First-principles data

Within LDA, the tetragonal WSi₂ (110) surface (11.4 Å film) (remark: doubtful: it includes the strain energy of another functional's geometry) is found to have a surface energy σ of 2.61 J m⁻².